Calculated properties

According to transition-state theory on HSE06-D3(BJ)//r²SCAN+rVV10, the reaction O-H* + O-SiCl3* → (O)2SiCl2* + HCl (later ligand exchange; following O-H* + SiCl4 → O-SiCl3* + HCl; the grafted Si is bonded to one O of the surface) on amorphous SiO2 with 4.1 OH per nm² (1.45 nm² cell) (remark: r2SCAN+rVV10 missed its lab check on barriers; one patch of a glass that a learned potential made) has a log10 of k in 1/s for the activated step at a temperature of 100 °C of -3.7, a log10 of k in 1/s for the activated step at a temperature of 200 °C of -0.6, a log10 of k in 1/s for the activated step at a temperature of 300 °C of 1.4 and a log10 of k in 1/s for the activated step at a temperature of 400 °C of 2.9.

At the transition-state theory on HSE06-D3(BJ)//r²SCAN+rVV10 level, the etch step (*O)(*Si)(*SiH)SiF + HF(g) + H2O(g) → (*O)(*Si)SiF2 + *SiH2 + H2O(g) (HF breaking the Si-Si dimer bond, with H2O as the proton's relay; O inserted in one of its back bonds) on (2×1) Si(100) with H on every dimer atom, one each (1.18 nm² cell) (remark: r2SCAN+rVV10 missed its lab check on barriers) shows a log10 of the rate constant (s⁻¹) from the adsorbed state at 25 °C of -6.7, a log10 of the rate constant (s⁻¹) from the adsorbed state at 250 °C of 0.8 and a log10 of the rate constant (s⁻¹) from the adsorbed state at 600 °C of 4.7.